First-principles data

Zr2N in P42/mnm
functional: r²SCAN
phonon-limited resistivity at 300 K along the best direction in r2SCAN, with any correction for spin-orbit coupling: 15.55 μΩ cm